GaSb (No. 216), Cd substituting for Ga at the Sb core of a 30° Shockley partial, Burgers vector 1/6⟨112⟩, line along ⟨110⟩, glide plane (111), core structure: glide set, with its core atoms paired along the line, one defect per 17.3 Å of line by r2SCAN (remark: this method missed its lab check in Si; includes the potential of a charged line, which depends on the cell) -> defect–dislocation binding energy at E_F = E_V + 0.09 eV, positive for attraction 0.42 eV, defect–dislocation binding energy at E_F = E_V + 0.36 eV, positive for attraction 0.42 eV
Ga at the As site near the GaAs(110) interface with HfO₂ on top, 1.1 Å into the GaAs from interface 1, the upper (110) face of GaAs against HfO₂, site bonded to 3 Ga + 1 Hf by HSE06 (remark: one site in one model; not converged with the cell's size; this method missed its lab check) -> thermodynamic charge-state transition energy (-1/-2) measured from the valence band top of amorphous HfO₂ 4.52 eV, E_CBM(a-HfO₂) − ε(-1/-2) 1.03 eV
first transition state in the aqueous cleavage of the Si-O bond of Si(NH2)2(OH)-OSiH3 (a cluster model of silicon oxynitride) by H3PO4 with H3O⁺, 3 further explicit waters, etchant at 1 mol/L, its parts already together, associative path; at this point: Si-O forms and H transfer by ωB97M-V/SMD//B3LYP-D4 -> bond order (Wiberg) of the Si–O linkage to the departing fragment 0.77, IAO atomic charge at the Si centre 1.89 e, IAO partial charge of the leaving oxygen atom -1.00 e, forming-bond Si–O Wiberg index 0.05
gas-phase proton-transfer reaction SiH₂I₂ + HBr → SiH₂BrI + HI by ωB97X-D3(BJ) -> reaction entropy ΔS_r (298 K, 1 bar) 6.3 J/(mol K), vibrational zero-point term in Δ_rH -0.9 kJ/mol
freestanding (011)-oriented HfO₂ thin film 8 cation layers thick, cut from the ferroelectric orthorhombic Pca2_1 phase, polar along c, F⁻ addition (positive face) paired with O-to-F exchange (negative face), 2 of each per cell, in-plane area 37 Å² by PBEsol on r²SCAN+rVV10 geometries (remark: not checked against measurements; includes the effect of the field from its faces' net charge; the bare film is only metastable; it may have no barrier to the lower form; only metastable) -> reaction energy ΔE_r of the bare film with HF, releasing H₂O, per pair of charges placed on the faces (negative if exothermic) -2.324 eV
amorphous In-Zn oxide (In:Zn = 2:1), Zn atom (neighbours O at 1.94, 2.02, 2.06 and 2.10 Å; nearest metal Zn at 2.93 Å; 4.0 Å from the defect) at an O vacancy holding one H (charge 0; as H on metal; the missing O was bonded to 2 In and 2 Zn; nearest metals Zn at 1.8 Å, Zn at 2.1 Å, In at 2.5 Å, In at 2.8 Å and In at 3.1 Å) by LAK on r²SCAN geometries (remark: not checked against measurements; a learned potential made the glass; it may ionize in a larger cell; the isotropic part lacks core polarization; this form is never the stable one in HSE06) -> A_iso(⁶⁷Zn) 21.1 MHz, principal value of A(⁶⁷Zn) with the smallest magnitude 16.0 MHz, zinc-67 principal hyperfine parameter A of intermediate magnitude 17.7 MHz, principal value of A(⁶⁷Zn) with the largest magnitude 29.5 MHz
HfO₂ (Pca2₁) doped with Ce at 12.5% of the cation sublattice, (001) film with ε_xx = ε_yy = 0% in the film plane, one Hf₂₈Ce₄O₆₄ SQS supercell, all polar units switched together via the tetragonal phase by HSE06 on r²SCAN+rVV10 geometries -> calculated E_g (at the transition state) 4.06 eV
2H-phase WSe₂ (P63/mmc) with 4.17% Ru-for-W substitution (dopant concentration 6.7×10²⁰ cm⁻³), bulk van der Waals crystal, ordered neutral dopants, lattice fixed at undoped-host r2SCAN+rVV10 values, mm2 (C2v) site, without spin-orbit coupling by LAK on r²SCAN+rVV10 geometries (remark: not checked against measurements; another form is close in energy, and other methods may prefer it) -> E_c(0.25 of K→H) − E_CBM in the undoped host 0.263 eV, Δ(E_valley − E_CBM) on doping for the conduction valley at fraction 0.25 from K toward H 0.035 eV, E_v − E_v,K (undoped host) 0.222 eV, change on doping of the energy by which the K valence valley sits below E_V -0.035 eV
ordered Hf₀.₅Zr₀.₅O₂ (No. 7), Au_Hf, polar orthorhombic phase, Hf and Zr in alternate (001) planes, charge 0, spin 1/2, about C1 symmetry, nucleus: Zr with 7 O at 2.02 to 2.26 Å, 2.13 Å from the atom with the most spin by HSE06 (remark: hardly checked against measurements for such a metal; the isotropic part is numerically unsure by about 3 MHz; the isotropic part lacks core polarization) -> ⁹¹Zr Fermi contact term A_iso 7.15 MHz
α-Al₂O₃, Ga_Al-V_O, M_tot = 0 μ_B at q = 0, M_tot = 1 μ_B at q = -1 by HISS (remark: such values missed their lab check) -> structural relaxation energy of the q = 0 state from the atomic positions of the q = -1 state 1.77 eV, S_HR in charge state 0, from the geometry of charge state -1 41, accepting-mode phonon energy ħΩ for charge state 0, along the 0/-1 configuration coordinate 37 meV, structural relaxation energy of the q = -1 state from the atomic positions of the q = 0 state 1.64 eV, S_HR in charge state -1, from the geometry of charge state 0 39, accepting-mode phonon energy ħΩ for charge state -1, along the 0/-1 configuration coordinate 35 meV
monoclinic ZrO₂, Tc_Zr, charge -1, spin 1, about C1 symmetry, nucleus: O with 3 Zr at 2.09 to 2.16 Å, 2.71 Å from the atom with the most spin by HSE06 -> ¹⁷O Fermi contact term -13.1 MHz, electron–nuclear dipolar coupling constant T for ¹⁷O (A∥ = A_iso + 2T) -2.60 MHz, ¹⁷O quadrupole coupling constant 1.53 MHz, η_Q 0.48, spin density integrated over the atom's Voronoi cell 0.040 electrons, s contribution to the site's PAW-sphere spin magnetisation 0.003 electrons
2×1-reconstructed Si(100) with each dimer atom terminated by one H, reaction Si-H* + Fe(iPr-amd)2 → Si-Fe(iPr-amd)* + HiPr-amd (ligand exchange on a hydrogen-ended surface; iPr-amd = N,N'-diisopropylacetamidinato), lateral cell area of 1.18 nm² by rev-vdW-DF2//r²SCAN+rVV10 (remark: not checked against measurements; crowded by its periodic images) -> surface reaction barrier from the adsorbed reactant, E_act 0.57 eV, ΔE‡ measured from the infinitely separated reactants -0.23 eV, E_a,rev (from adsorbed products) 0.74 eV
O vacancy plus Cl close to the interface between orthorhombic-phase Hf₀.₅Zr₀.₅O₂(100) and amorphous Al₂O₃, 0.0 angstroms inside the Al₂O₃ (amorphous) from interface 1 by TASK (remark: one site in one model; a metastable level in HSE06; the same calculation in HSE06 missed its lab check) -> CTL (+1/0) relative to the o-Hf₀.₅Zr₀.₅O₂ VBM 5.16 eV, CTL (0/-1) relative to the o-Hf₀.₅Zr₀.₅O₂ VBM 4.52 eV
amorphous InGaZnO4 with 6.9 OH per nm², band of the bend of OH bonded to In and Zr (the higher in wavenumber of 2 such; one mode per cell) at the reacting site before the step O-ZrCl3* + H2O → O-ZrCl2(OH)* + HCl (earlier: ZrCl4 binds at O-H and loses Cl as HCl), 1.2 nm² cell by r²SCAN+rVV10 (remark: not checked against measurements; one small patch, and a learned potential made the glass; other bonds also changed, which the equation doesn't show) -> infrared intensity per cell for polarization perpendicular to the surface 16 km/mol
Si• dangling bond, back-bonded to C, C and O, near the SiO₂/3C-SiC(001) interface, 0.8 Å into the 3C-SiC from interface 2 by HISS (remark: one site in one model; the same calculation in HSE06 failed its lab check) -> effective Hubbard correlation energy U of the defect at charge 0 1.34 eV
Ru-site Cu in the Σ5 (210)/[001] symmetric tilt GB of RuAl with the CsCl structure, solute coverage 0.84 atoms/nm² by PBEsol + Landauer transport (remark: the same calculation in r2SCAN missed its lab check on pure metals' clean boundaries; the solute hardly binds there; the solute's site lies off the boundary plane; may not be converged) -> excess specific resistance relative to the clean boundary 0.11 fΩ m², resistance-area product 1.81 fΩ m², average electron reflection coefficient 70.8 %, areal Landauer conductance 0.3909 ×10¹⁵ S/m²
TaF₅ adsorbed on silicon-terminated TaSi₂(101̄2) after deposition of 11.8 at./nm² of silicon, lateral cell area: 1.53 nm² by rev-vdW-DF2 -> shortest Ta–Si bond length between adsorbate and surface 2.85 Å, longest Ta–F bond in the adsorbed species 1.92 Å
rock-salt MgO, Ga_Mg, charge 0, spin 1/2, about Oh symmetry, nucleus: O with 5 Mg at 2.06 to 2.11 Å and 1 Ga at 2.19 Å, 2.19 Å from the atom with the most spin, mean of 6 alike by HSE06 (remark: this charge is never the stable one) -> p-projected spin magnetization within the atom's PAW sphere 0.050 electrons
α-quartz SiO₂(101̄0) with 7.6 vicinal silanols per nm², surface O atom (bonded to Si, and to W of the adsorbate; 0.1 Å above the adsorbate-free surface's top heavy atom) beside the adsorbed product of the step O-H* + WF6 → O-WF5* + HF, θ = 0.76 nm⁻² by r²SCAN+rVV10 (remark: the product may have lower forms) -> O-Si bond distance 1.65 Å, r(O_surf–W_ads) 1.84 Å
alpha-TeO₂ (No. 92), Mn_Te, chemical potentials referenced to the elemental phases by r²SCAN with HSE06 band edges (remark: not checked against measurements) -> formation energy (E_F = E_g/2) -1.68 eV, thermodynamically stable charge state at E_F = E_VBM + E_g/2 -1 e
Zr (No. 194), iron impurity atoms dissolved by PBEsol on r²SCAN geometries (remark: the same calculation in r2SCAN missed its lab check on differences between solutes) -> Q_vac (equilibrium, from the most stable site) 3.09 eV
cubic Sc₂O₃, Br_O by HSE06 (remark: a charge may not be stable; the carriers may be the host's own; the host's gap may be too narrow; this method missed its lab check) -> (+2/+3) thermodynamic transition level above the valence band edge 0.57 eV, (+2/+3) thermodynamic transition level below the conduction band edge 5.15 eV
amorphous La2Si2O7, reaction Si-O + CH3OH → Si-OCH3 + H-O of one molecule with one Si-O bond, at one 1.63 Å bond picked for a low transition state and for a low product, with the attacked Si bonded to 4 O, and the leaving O to 1 Si and 2 La at angles of 100° and 130° to the bond, at the transition state by r²SCAN+rVV10 (remark: a learned potential made the glass; other bonds change too; the highest of 2 saddles) -> Bader atomic charge Q of the attacked silicon centre 3.21 e, partial charge (Bader) on the leaving O -1.50 e, Bader charge on the O atom of the molecule -1.26 e, Bader charge of the transferred hydrogen 0.64 e
lone hafnium adatom on suspended monolayer 1H-TaS₂ with one oxygen dopant replacing an S atom of the upper face, at the highest point of the minimum-energy path through the sheet by rev-vdW-DF2 -> height relative to the layer mid-plane (negative below) -1.15 Å, QTAIM charge of Hf 1.93 e, Hirshfeld atomic spin moment, Hf 0.00 μB, net spin moment 0.0 μB, shortest hafnium–oxygen distance 2.00 Å, shortest hafnium–sulfur distance 2.29 Å